formula & symmetry & case & theory & adsorption energy of whole CO2 in RPBE [eV] \\
\hline
Na2Pd2In & P-3m1 & (0001) surface & RPBE & -0.77 \\
CaBe2Ge2-type PrNi₂As₂(1 1 2) surface & - & - & RPBE & -0.58 \\
triclinic Mn₃V₃O₈(0 0 1) surface & P1̄ & - & RPBE & -0.94 \\
tetragonal La₂CoO₄(1 0 3) surface & I4/mmm & - & RPBE & -0.55 \\
tetragonal SmPt₃Ge(1 1 1) surface & P4mm & - & RPBE & -0.21 \\
Ca2FeCr2TiO8 & Pmn21 & (010) surface & RPBE & -1.71 \\